With DFT-r2SCAN, we obtain for SrMoO6Se (space group P-1) a stiffness matrix element C24 of -1.0 GPa, a stiffness matrix element C25 of -3.8 GPa, a stiffness matrix element C26 of 2.9 GPa, a stiffness matrix element C34 of 3.5 GPa, a stiffness matrix element C35 of -12.1 GPa and a stiffness matrix element C36 of 0.4 GPa.

Calculations on Nb2Pd4Pt (space group C2/m) with DFT-r2SCAN yield a stiffness matrix element C11 of 333 GPa, a stiffness matrix element C12 of 184 GPa, a stiffness matrix element C13 of 145 GPa, a stiffness matrix element C22 of 299 GPa, a stiffness matrix element C23 of 212 GPa and a stiffness matrix element C33 of 284 GPa.